DFT results

According to r²SCAN, ordered K0.25Rb0.75ClF (Amm2, No. 38) (+5.4% shear strain between [001] and [100]) has an energy relative to the unstrained structure of 0.888 meV/atom and a stress in shear of 0.221 GPa.
At the HSE03 level, intermetallic Ta$_{4}$Mo (R$\bar{3}$m, rhombohedral) shows a lowest zone-center optical phonon frequency (negative if imaginary) of 123.4 1/cm.
According to GGA-PBEsol, intermetallic Co$_{4}$PtNi (P6/mmm, hexagonal) (P = 9 GPa) has a magnetic moment of 1.31 μB/atom.
At the HSE06 level, Y3O4I (P4/mmm) shows a calculated band-gap energy of 2.96 eV.